First-principles data

Within PW91, Nb2GeAs (P6_3/mmc) is found to have a N(E) within ~0.2 eV of EF of 0.562 states/eV per atom.
Within PBE, B2 FeTi (at 8 GPa) (remark: doubtful) is found to have a N(E) within ~0.2 eV of EF of 0.273 states/eV per atom.